## orthorhombic Cu2GeSe3, at the r2SCAN equilibrium geometry, lattice constants ordered a < c < b
PBEsol + Boltzmann transport with a constant mean free path results
remark: the same calculation in r2SCAN missed its lab check; it has a gap, or nearly one, in some functional, so may be no metal; a component's sign depends on the scattering that is assumed; so anisotropic that a polycrystal's value can lie far from the mean
ordinary Hall coefficient for B ∥ a and ω_cτ ≪ 1 at 295 K (R_H < 0 for electrons): -43.3 ×10⁻¹⁰ m³/C
295 K ordinary Hall coeff. (low field, B along b, − for electrons, + for holes): 26.4 ×10⁻¹⁰ m³/C
normal Hall coefficient at 295 K in a weak magnetic field parallel to c (negative for n-type conduction): -44.4 ×10⁻¹⁰ m³/C
ordinary Hall coefficient R_0 in the weak-field limit at 295 K, averaged over directions (negative for electron-like carriers): -20.4 ×10⁻¹⁰ m³/C

## YAg2In in Fm-3m, no. 225, r2SCAN-relaxed structure
LAK + Boltzmann transport with a constant mean free path results
remark: the same calculation in r2SCAN missed its lab check; the mean Hall coefficient's sign depends on the scattering that is assumed
normal Hall coefficient at 295 K (low field, negative for n-type conduction): 0.063 ×10⁻¹⁰ m³/C

## Cs7O in P-6m2, r2SCAN structure
r2SCAN + Boltzmann transport with a constant relaxation time results
remark: this method missed its lab check on Hall coefficients for a constant mean free path
ordinary Hall coefficient for B ∥ a and ω_cτ ≪ 1 at 295 K (R_H < 0 for electrons): -19.8 ×10⁻¹⁰ m³/C
normal Hall coefficient at 295 K in a weak magnetic field parallel to c (negative for n-type conduction): -9.89 ×10⁻¹⁰ m³/C
ordinary Hall coefficient R_0 in the weak-field limit at 295 K, averaged over directions (negative for electron-like carriers): -16.5 ×10⁻¹⁰ m³/C

## L12 LuGa3, r2SCAN-relaxed structure
LAK + Boltzmann transport with a constant relaxation time results
remark: the same calculation in r2SCAN missed its lab check on Hall coefficients for a constant mean free path
normal Hall coefficient at 295 K (low field, negative for n-type conduction): -2.65 ×10⁻¹⁰ m³/C

## RhGe4 in P3_121, no. 152, r2SCAN-relaxed structure
HSE06 + Boltzmann transport with a constant mean free path results
remark: the same calculation in r2SCAN missed its lab check; so anisotropic that a polycrystal's value can lie far from the mean
ordinary Hall coefficient for B ∥ a and ω_cτ ≪ 1 at 295 K (R_H < 0 for electrons): 7.26 ×10⁻¹⁰ m³/C
normal Hall coefficient at 295 K in a weak magnetic field parallel to c (negative for n-type conduction): 23.9 ×10⁻¹⁰ m³/C
ordinary Hall coefficient R_0 in the weak-field limit at 295 K, averaged over directions (negative for electron-like carriers): 12.8 ×10⁻¹⁰ m³/C

## Hf2Si in I4/mcm, no. 140
r2SCAN + Boltzmann transport with electron-phonon scattering results
remark: this method missed its lab check on Hall coefficients for a constant mean free path; so anisotropic that a polycrystal's value can lie far from the mean
ordinary Hall coefficient for B ∥ a and ω_cτ ≪ 1 at 295 K (R_H < 0 for electrons): 2.30 ×10⁻¹⁰ m³/C
normal Hall coefficient at 295 K in a weak magnetic field parallel to c (negative for n-type conduction): 27.8 ×10⁻¹⁰ m³/C
ordinary Hall coefficient R_0 in the weak-field limit at 295 K, averaged over directions (negative for electron-like carriers): 10.8 ×10⁻¹⁰ m³/C
lattice-scattering-limited Hall mobility at 295 K based on averages over directions: 48 cm²/(V s)

## KPb2 in P63/mmc, r2SCAN structure
PBEsol + Boltzmann transport with a constant mean free path results
remark: the same calculation in r2SCAN missed its lab check
ordinary Hall coefficient for B ∥ a and ω_cτ ≪ 1 at 295 K (R_H < 0 for electrons): -2.79 ×10⁻¹⁰ m³/C
normal Hall coefficient at 295 K in a weak magnetic field parallel to c (negative for n-type conduction): 1.83 ×10⁻¹⁰ m³/C
ordinary Hall coefficient R_0 in the weak-field limit at 295 K, averaged over directions (negative for electron-like carriers): -1.25 ×10⁻¹⁰ m³/C

## MgCu4In in F-43m, no. 216, r2SCAN-relaxed structure
LAK + Boltzmann transport with a constant mean free path results
remark: the same calculation in r2SCAN missed its lab check; the mean Hall coefficient's sign depends on the scattering that is assumed
normal Hall coefficient at 295 K (low field, negative for n-type conduction): 0.812 ×10⁻¹⁰ m³/C

## L12 Mg3In, r2SCAN-relaxed structure
r2SCAN + Boltzmann transport with a constant relaxation time results
remark: this method missed its lab check on Hall coefficients for a constant mean free path; the mean Hall coefficient's sign depends on the scattering that is assumed
normal Hall coefficient at 295 K (low field, negative for n-type conduction): 0.399 ×10⁻¹⁰ m³/C

## PdBi in P6_3/mmc, no. 194, r2SCAN-relaxed structure
PBEsol + Boltzmann transport with a constant relaxation time results
remark: the same calculation in r2SCAN missed its lab check on Hall coefficients for a constant mean free path
ordinary Hall coefficient for B ∥ a and ω_cτ ≪ 1 at 295 K (R_H < 0 for electrons): -0.859 ×10⁻¹⁰ m³/C
normal Hall coefficient at 295 K in a weak magnetic field parallel to c (negative for n-type conduction): -1.71 ×10⁻¹⁰ m³/C
ordinary Hall coefficient R_0 in the weak-field limit at 295 K, averaged over directions (negative for electron-like carriers): -1.14 ×10⁻¹⁰ m³/C

## SrPtSn in Pnma, no. 62, r2SCAN-relaxed structure, b < a < c
HSE06 + Boltzmann transport with a constant relaxation time results
remark: the same calculation in r2SCAN missed its lab check on Hall coefficients for a constant mean free path; the mean Hall coefficient's sign depends on the scattering that is assumed
ordinary Hall coefficient for B ∥ a and ω_cτ ≪ 1 at 295 K (R_H < 0 for electrons): 5.63 ×10⁻¹⁰ m³/C
295 K ordinary Hall coeff. (low field, B along b, − for electrons, + for holes): -2.41 ×10⁻¹⁰ m³/C
normal Hall coefficient at 295 K in a weak magnetic field parallel to c (negative for n-type conduction): 2.50 ×10⁻¹⁰ m³/C
ordinary Hall coefficient R_0 in the weak-field limit at 295 K, averaged over directions (negative for electron-like carriers): 1.91 ×10⁻¹⁰ m³/C

## CoGa3 in P4_2/mnm, no. 136, r2SCAN-relaxed structure
LAK + Boltzmann transport with a constant mean free path results
remark: the same calculation in r2SCAN missed its lab check; the mean Hall coefficient's sign depends on the scattering that is assumed
ordinary Hall coefficient for B ∥ a and ω_cτ ≪ 1 at 295 K (R_H < 0 for electrons): 6.82 ×10⁻¹⁰ m³/C
normal Hall coefficient at 295 K in a weak magnetic field parallel to c (negative for n-type conduction): -11.4 ×10⁻¹⁰ m³/C
ordinary Hall coefficient R_0 in the weak-field limit at 295 K, averaged over directions (negative for electron-like carriers): 0.738 ×10⁻¹⁰ m³/C